Computed values

[ωB97X-D3(BJ)] the gas-phase protolysis MoOClI3 + HI → MoOI4 + HCl: reaction entropy at 298 K and 1 bar = -4.3 J/(mol K), zero-point contribution to the reaction enthalpy = 0.4 kJ/mol
[HSE06-D3(BJ)//r2SCAN+rVV10 with a ωB97M-V cluster correction] dimerized Si0.5Ge0.5(100)-(2×1) with all dimer atoms singly capped by hydrogen, etch step H2O2(g) → H2O (near the surface, with no covalent bond to it) + O (on the site's neighbour Si and a further Si), with the surface's Si-Si parted (the first reaction of H2O2 near the Ge-Si back bond of (*Ge)(*Si)(*SiH)GeH), near the site: one Si that starts bonded to Si at 2.34, Si at 2.36, Si at 2.39 and Ge at 2.40 Å, 1.22 nm² cell (remark: not checked against measurements; one random arrangement of the alloy): adsorption energy before reaction (negative if bound) = -0.27 eV, reaction energy (from the separated reactants to the product) = -5.05 eV
[ωB97M-V/C-PCM//B3LYP-D4] Si-N bond breaking in silicon nitride (modeled by the cluster Si(NHSiH3)2(NH2)-NH2) by an aqueous etchant of HF plus HCl, 3 further explicit waters, etchant at 1 mol/L, its parts already together, associative path (remark: this method missed its lab check; ωB97M-V's Si-N barriers are far below those from measured etch rates): Gibbs energy barrier at 25 °C (largest rise from the reactants or any minimum reached first) = 54.8 kJ/mol, log10 of the Eyring rate per bond in s⁻¹ (25 °C, 1 mol/L of preassociated etchant) = 3.2
[HSE06 on r2SCAN geometries] amorphous In-Zn mixed oxide with a molar In-to-Zn ratio of 2:1, In atom (neighbours O at 2.08, 2.08, 2.16 and 2.29 Å; H at 1.81 Å; nearest metal In at 2.99 Å; 1.81 Å from the defect) at an O vacancy with one H 2.7 Å away (charge 0; as H on metal; the missing O was bonded to 3 In; the metals nearest to the vacant site are In at 1.7 Å, Zn at 2.4 Å, In at 2.5 Å, Zn at 2.5 Å and Zn at 3.2 Å) (remark: not checked against measurements; a learned potential made the glass; the structure isn't a minimum in HSE06; it may ionize in a larger cell; this method's Ga and In couplings were 30 to 70% too small in two measured radicals; the isotropic part lacks core polarization; this form is never the stable one in HSE06): isotropic ¹¹⁵In hyperfine coupling = -133 MHz, principal ¹¹⁵In hyperfine value (smallest in size) = -113 MHz, principal ¹¹⁵In hyperfine value (middle in size) = -141 MHz, principal ¹¹⁵In hyperfine value (largest in size) = -147 MHz
[HSE06 hybrid DFT] m-zirconia, Ga(Zr)–Ge(Zr) pair, in its lowest form at each charge (remark: not checked against measurements): lowest principal value of the elastic dipole (positive if it expands the crystal) (charge -1, Fermi level at the valence band top) = -16.9 eV, middle principal value of the elastic dipole (positive if it expands the crystal) (charge -1, Fermi level at the valence band top) = -7.0 eV, highest principal value of the elastic dipole (positive if it expands the crystal) (charge -1, Fermi level at the valence band top) = -0.3 eV
[r2SCAN+rVV10//rev-vdW-DF2] Al(CH3O)(CH3)2* on Al-terminated D0₂₃ (tI16) ZrAl3(110) (remark: the same calculation in rev-vdW-DF2 missed its lab check; some starts fell apart, so it may be short-lived): adsorption energy (negative if bound) = -2.16 eV, formation energy (against Al(s), CH4(g), H2O(g) and H2(g)) = -0.27 eV
[rev-vdW-DF2] reaction Ti(CH3C(CH3)O)* → Ti* + CH3C(CH3)O* on Si/Ti-terminated Ti5Si3(0001) (remark: this method puts whole depositions too far uphill; the program warned about an electronic state): reaction energy (each species adsorbed separately) = 0.06 eV
[r2SCAN meta-GGA] O_i near the Al2O3/GaN(0001) interface, 0.0 Å into the GaN from interface 2, the N face, (000-1), of GaN against Al2O3, bonded to 3 Ga at charge +2, bonded to 3 Al at charge -2 (remark: one site in one model; a metastable level in HSE06; includes a wider rearrangement of the stack; the defect moves or rebonds away from this site; its depth differs with its charge; the same calculation in HSE06 missed its lab check): transition level above valence band of GaN (+2/+1) = 1.21 eV, transition level above valence band of GaN (+1/0) = 0.45 eV